- monoclinic ZrO2 (P21/c), Se_O, in its lowest form at each charge: r2SCAN (remark: not checked against measurements) P_min (q = +2, E_F at VBM), lowest principal value of the elastic dipole tensor P_ij (P > 0 for expansion) 12.1 eV, intermediate principal value of the force dipole tensor (elastic dipole, positive for dilation of the crystal) in the +2 charge state, E_F at the valence band top 14.9 eV, P_1 in the +2 charge state for E_F = E_v (elastic dipole principal values ordered P_1 ≥ P_2 ≥ P_3, positive for dilatation of the crystal) 17.3 eV
- alpha-quartz SiO2 (P3221), Ge on Si's site, in its lowest form at each charge: DD-r²SCAN (remark: not checked against measurements) algebraically smallest eigenvalue of P_ij, the elastic dipole tensor, in the 0 charge state (positive if the crystal expands) -0.3 eV, intermediate principal elastic dipole component, charge 0 (sign convention: positive = expansive) 0.4 eV, elastic dipole tensor, max. principal value (q = 0, > 0 for expansion) 1.7 eV
- zinc-blende ZnS (F-43m), vacancy of S next to a vacancy of S, in its lowest form at each charge: DD-r²SCAN (remark: not checked against measurements) P_min (q = +2, E_F at VBM), lowest principal value of the elastic dipole tensor P_ij (P > 0 for expansion) -2.3 eV, intermediate principal value of the force dipole tensor (elastic dipole, positive for dilation of the crystal) in the +2 charge state, E_F at the valence band top 3.2 eV, P_1 in the +2 charge state for E_F = E_v (elastic dipole principal values ordered P_1 ≥ P_2 ≥ P_3, positive for dilatation of the crystal) 5.6 eV
- monoclinic HfO2, Zr_i, in the lowest form on its migration path: HSE06 (remark: a rival form or path lies close; not checked against measurements) P_min (q = +2, E_F at VBM), lowest principal value of the elastic dipole tensor P_ij (P > 0 for expansion) 1.4 eV, intermediate principal value of the force dipole tensor (elastic dipole, positive for dilation of the crystal) in the +2 charge state, E_F at the valence band top 20.3 eV, P_1 in the +2 charge state for E_F = E_v (elastic dipole principal values ordered P_1 ≥ P_2 ≥ P_3, positive for dilatation of the crystal) 29.8 eV
- C54 TiSi2 (Fddd), He_i, in the lowest form on its migration path: r2SCAN (remark: a rival form or path lies close; not checked against measurements) algebraically smallest eigenvalue of P_ij, the elastic dipole tensor (positive if the crystal expands) 8.0 eV, intermediate eigenvalue of the elastic dipole tensor (positive for lattice expansion) 10.4 eV, largest eigenvalue of the defect force-dipole tensor (positive when the defect expands the lattice) 13.0 eV
- GaN, Hg_Ga, in its lowest form at each charge: r2SCAN (remark: not checked against measurements) P_min (q = +1, E_F at VBM), lowest principal value of the elastic dipole tensor P_ij (P > 0 for expansion) 10.5 eV, intermediate principal value of the force dipole tensor (elastic dipole, positive for dilation of the crystal) in the +1 charge state, E_F at the valence band top 10.5 eV, P_1 in the +1 charge state for E_F = E_v (elastic dipole principal values ordered P_1 ≥ P_2 ≥ P_3, positive for dilatation of the crystal) 14.9 eV
- 4H-SiC, nearest-neighbor B_C–H_i pair, in its lowest form at each charge: HSE06 (remark: not checked against measurements) algebraically smallest eigenvalue of P_ij, the elastic dipole tensor, in the 0 charge state (positive if the crystal expands) 5.5 eV, intermediate principal elastic dipole component, charge 0 (sign convention: positive = expansive) 10.3 eV, elastic dipole tensor, max. principal value (q = 0, > 0 for expansion) 11.3 eV
- hexagonal La2O3, v_La, in its lowest form at each charge: DD-r²SCAN (remark: not checked against measurements) P_min (q = -3, E_F at VBM), lowest principal value of the elastic dipole tensor P_ij (P > 0 for expansion) 4.7 eV, intermediate principal value of the force dipole tensor (elastic dipole, positive for dilation of the crystal) in the -3 charge state, E_F at the valence band top 11.5 eV, P_1 in the -3 charge state for E_F = E_v (elastic dipole principal values ordered P_1 ≥ P_2 ≥ P_3, positive for dilatation of the crystal) 11.5 eV
- beta-Si3N4, nearest-neighbor Al_Si–v_N pair, in its lowest form at each charge: r2SCAN (remark: the supercell may bias an open shell's anisotropy; not checked against measurements) P_min (q = -1, E_F at VBM), lowest principal value of the elastic dipole tensor P_ij (P > 0 for expansion) -4.5 eV, intermediate principal value of the force dipole tensor (elastic dipole, positive for dilation of the crystal) in the -1 charge state, E_F at the valence band top 4.3 eV, P_1 in the -1 charge state for E_F = E_v (elastic dipole principal values ordered P_1 ≥ P_2 ≥ P_3, positive for dilatation of the crystal) 9.6 eV
- ZnGaInO4 (P2/m), Mg_i, with its cations ordered, in the lowest form on its migration path: HSE06 (remark: not checked against measurements) P_min (q = +2, E_F at VBM), lowest principal value of the elastic dipole tensor P_ij (P > 0 for expansion) 7.2 eV, intermediate principal value of the force dipole tensor (elastic dipole, positive for dilation of the crystal) in the +2 charge state, E_F at the valence band top 14.5 eV, P_1 in the +2 charge state for E_F = E_v (elastic dipole principal values ordered P_1 ≥ P_2 ≥ P_3, positive for dilatation of the crystal) 32.0 eV
- MgO (Fm-3m), B on Mg's site next to a vacancy of O, in its lowest form at each charge: r2SCAN (remark: the supercell may bias an open shell's anisotropy; not checked against measurements) P_min (q = +2, E_F at VBM), lowest principal value of the elastic dipole tensor P_ij (P > 0 for expansion) 2.9 eV, intermediate principal value of the force dipole tensor (elastic dipole, positive for dilation of the crystal) in the +2 charge state, E_F at the valence band top 5.1 eV, P_1 in the +2 charge state for E_F = E_v (elastic dipole principal values ordered P_1 ≥ P_2 ≥ P_3, positive for dilatation of the crystal) 10.6 eV
- cubic diamond (C), In_C, in its lowest form at each charge: r2SCAN P_min (q = +1, E_F at VBM), lowest principal value of the elastic dipole tensor P_ij (P > 0 for expansion) 41.7 eV, intermediate principal value of the force dipole tensor (elastic dipole, positive for dilation of the crystal) in the +1 charge state, E_F at the valence band top 42.1 eV, P_1 in the +1 charge state for E_F = E_v (elastic dipole principal values ordered P_1 ≥ P_2 ≥ P_3, positive for dilatation of the crystal) 53.1 eV